First-principles data

Formula, Symmetry, Case, Functional, Remark, Result
tetragonal Ga2ZnPdLa, I-4m2, "(100)-oriented surface, 6.5 Å film", r2SCAN+SOC, -, N(E) within ~0.2 eV of E_F 0.640 states/eV per atom
InSn, I41/amd, -, r²SCAN, doubtful, N(E) within ~0.2 eV of E_F 0.450 states/eV per atom
tetragonal Ru4MnV5, P4/mmm, "(101)-oriented surface, 11.5 Å film", BEEF-vdW, -, N(E) within ~0.2 eV of E_F 0.918 states/eV per atom
tetragonal MoHf4Ge3, I4/mcm, "(101)-oriented surface, 11.7 Å film", PBEsol, -, N(E) within ~0.2 eV of E_F 0.677 states/eV per atom
MnCu3Al6, P3m1, "(11-20) surface, 6.1 Å film", HSE12s, doubtful, N(E) within ~0.2 eV of E_F 0.265 states/eV per atom; spin polarization ratio near the Fermi energy -32.43 %
Ru2Si, -, "(010) film, about 8 Å thick, with Co for the outermost Ru", HSE12, -, N(E) within ~0.2 eV of E_F 0.223 states/eV per atom; spin polarization ratio near the Fermi energy 14.05 %; highest spin moment of any atom 1.946 μ_B
monoclinic Sn6Cu3Co, P2_1/c, "(001)-oriented surface, 18.2 Å film", r²SCAN, -, N(E) within ~0.2 eV of E_F 0.441 states/eV per atom
orthorhombic AlNb5, Cmmm, -, PBEsol, -, N(E) within ~0.2 eV of E_F 0.880 states/eV per atom; Voigt–Reuss–Hill shear modulus 51.85 GPa; polycrystalline Young's modulus (Hill) 141.3 GPa; Poisson's ratio (Hill) 0.363; polycrystalline P-wave velocity 5.520 km/s; polycrystalline shear wave velocity 2.561 km/s
tetragonal W5Nb4, I4/mmm, "(100)-oriented surface, 14.4 Å film", HISS, -, N(E) within ~0.2 eV of E_F 0.575 states/eV per atom
tetragonal Al5Ni2Ta, I4/mmm, "(100)-oriented surface, 7.9 Å film", r²SCAN, -, N(E) within ~0.2 eV of E_F 0.337 states/eV per atom
cubic AlMoWTi, F-43m, "(110)-oriented surface, 6.6 Å film", PBEsol, -, N(E) within ~0.2 eV of E_F 0.887 states/eV per atom
LaZnAsN, R3m, "(11-20) surface, 5.9 Å film", r2SCAN+SOC, -, N(E) within ~0.2 eV of E_F 0.796 states/eV per atom
orthorhombic NiZrSi2, Cmcm, "(001)-oriented surface, 7.6 Å film", r²SCAN, -, N(E) within ~0.2 eV of E_F 0.452 states/eV per atom
Ru3Co2, P-3m1, "(10-10) surface, 4.6 Å film", r²SCAN, -, N(E) within ~0.2 eV of E_F 1.152 states/eV per atom; spin polarization ratio near the Fermi energy -12.96 %; highest spin moment of any atom 2.141 μ_B
Ag4In5, -, "(100) film, about 10 Å thick, with Sn for the outermost In", TM, -, N(E) within ~0.2 eV of E_F 0.365 states/eV per atom
orthorhombic Ru5VTa2, Pbam, "(100)-oriented surface, 13.3 Å film", PBEsol, -, N(E) within ~0.2 eV of E_F 0.715 states/eV per atom